{"compound": "chalcopyrite ZnGeP₂", "space_group": "I4̄2d", "method": "PBEsol, with the gap widened to HSE06's", "ε∞ (scissor-corrected to the HSE06 gap)": 10.4, "static dielectric constant ε0 with a scissor correction to the HSE06 gap": 12.0}
{"compound": "LiCd₂InS₄", "space_group": "Cm", "method": "PBEsol, with the gap widened to HSE06's", "ε∞ (scissor-corrected to the HSE06 gap)": 4.8, "static dielectric constant ε0 with a scissor correction to the HSE06 gap": 8.5}
{"compound": "InGeO₃", "space_group": "P3̄1m", "method": "PBEsol, with the gap widened to HSE06's", "ε∞ (scissor-corrected to the HSE06 gap)": 3.8, "static dielectric constant ε0 with a scissor correction to the HSE06 gap": 9.2}
{"compound": "cotunnite-type BaBrCl", "method": "PBEsol, with the gap widened to HSE06's", "ε∞ (scissor-corrected to the HSE06 gap)": 3.3, "static dielectric constant ε0 with a scissor correction to the HSE06 gap": 9.9}
{"compound": "Bi₂OSe₂", "space_group": "P4/nmm", "method": "PBEsol, with the gap widened to HSE06's", "ε∞ (scissor-corrected to the HSE06 gap)": 16.1, "static dielectric constant ε0 with a scissor correction to the HSE06 gap": 118.2}
{"compound": "YAgTe₂", "space_group": "P4̄2₁m", "method": "PBEsol, with the gap widened to HSE06's", "ε∞ (scissor-corrected to the HSE06 gap)": 9.7, "static dielectric constant ε0 with a scissor correction to the HSE06 gap": 20.0}
{"compound": "chalcopyrite AgAlTe₂", "system": "carriers: electrons", "method": "PBEsol, with the gap widened to HSE06's", "ε∞ (scissor-corrected to the HSE06 gap)": 7.5, "static dielectric constant ε0 with a scissor correction to the HSE06 gap": 9.5}
{"compound": "SnSe₂", "space_group": "R3̄m", "method": "PBEsol, with the gap widened to HSE06's", "ε∞ (scissor-corrected to the HSE06 gap)": 8.5, "static dielectric constant ε0 with a scissor correction to the HSE06 gap": 15.9}
{"compound": "Be2Ge2As3P", "space_group": "C2", "method": "PBEsol, with the gap widened to HSE06's", "ε∞ (scissor-corrected to the HSE06 gap)": 10.5, "static dielectric constant ε0 with a scissor correction to the HSE06 gap": 11.7}
{"compound": "CaSc₂Se₄", "space_group": "Fd3̄m", "method": "PBEsol, with the gap widened to HSE06's", "ε∞ (scissor-corrected to the HSE06 gap)": 5.8, "static dielectric constant ε0 with a scissor correction to the HSE06 gap": 17.0}
{"compound": "Mg₂CdSe₃", "space_group": "Cc", "method": "PBEsol, with the gap widened to HSE06's", "ε∞ (scissor-corrected to the HSE06 gap)": 4.7, "static dielectric constant ε0 with a scissor correction to the HSE06 gap": 7.6}
{"compound": "CsRbO₂", "space_group": "P6̄2m", "method": "PBEsol, with the gap widened to HSE06's", "ε∞ (scissor-corrected to the HSE06 gap)": 2.8, "static dielectric constant ε0 with a scissor correction to the HSE06 gap": 8.9}
{"compound": "AgZn₂BO₄", "space_group": "I4̄2m", "method": "PBEsol, with the gap widened to HSE06's", "ε∞ (scissor-corrected to the HSE06 gap)": 4.1, "static dielectric constant ε0 with a scissor correction to the HSE06 gap": 10.6}
{"compound": "defect chalcopyrite CdGa₂Te₄", "space_group": "I4̄", "method": "PBEsol, with the gap widened to HSE06's", "ε∞ (scissor-corrected to the HSE06 gap)": 8.6, "static dielectric constant ε0 with a scissor correction to the HSE06 gap": 11.6}
{"compound": "MgHgTe2", "space_group": "I-42d", "system": "carriers: holes", "method": "PBEsol, with the gap widened to HSE06's", "ε∞ (scissor-corrected to the HSE06 gap)": 7.4, "static dielectric constant ε0 with a scissor correction to the HSE06 gap": 12.7}
{"compound": "Cd₂SnSe₄", "space_group": "I4̄", "method": "PBEsol, with the gap widened to HSE06's", "ε∞ (scissor-corrected to the HSE06 gap)": 7.0, "static dielectric constant ε0 with a scissor correction to the HSE06 gap": 10.4}
{"compound": "3R-ZrCl2", "space_group": "R3m", "method": "PBEsol, with the gap widened to HSE06's", "ε∞ (scissor-corrected to the HSE06 gap)": 8.2, "static dielectric constant ε0 with a scissor correction to the HSE06 gap": 8.5}
{"compound": "CdZnTe₂", "space_group": "I4̄2d", "method": "PBEsol, with the gap widened to HSE06's", "ε∞ (scissor-corrected to the HSE06 gap)": 7.4, "static dielectric constant ε0 with a scissor correction to the HSE06 gap": 10.5}
{"compound": "Al₂Te₃", "space_group": "Cc", "method": "PBEsol, with the gap widened to HSE06's", "ε∞ (scissor-corrected to the HSE06 gap)": 7.2, "static dielectric constant ε0 with a scissor correction to the HSE06 gap": 10.1}
{"compound": "BeSiSb₂", "space_group": "I4̄2d", "method": "PBEsol, with the gap widened to HSE06's", "ε∞ (scissor-corrected to the HSE06 gap)": 12.1, "static dielectric constant ε0 with a scissor correction to the HSE06 gap": 12.5}
{"compound": "Al₅As₃Se₂S", "space_group": "Pmm2", "system": "carriers: both", "method": "PBEsol, with the gap widened to HSE06's", "ε∞ (scissor-corrected to the HSE06 gap)": 6.4, "static dielectric constant ε0 with a scissor correction to the HSE06 gap": 9.1}
{"compound": "AgZn₂InTe₄", "space_group": "I4̄2m", "method": "PBEsol, with the gap widened to HSE06's", "ε∞ (scissor-corrected to the HSE06 gap)": 8.4, "static dielectric constant ε0 with a scissor correction to the HSE06 gap": 11.0}
{"compound": "GaP", "system": "carriers: holes", "method": "PBEsol, with the gap widened to HSE06's", "ε∞ (scissor-corrected to the HSE06 gap)": 9.5, "static dielectric constant ε0 with a scissor correction to the HSE06 gap": 11.5}
{"compound": "Al₅As₃Se₃", "space_group": "Cm", "system": "carriers: holes", "method": "PBEsol, with the gap widened to HSE06's", "ε∞ (scissor-corrected to the HSE06 gap)": 6.8, "static dielectric constant ε0 with a scissor correction to the HSE06 gap": 9.5}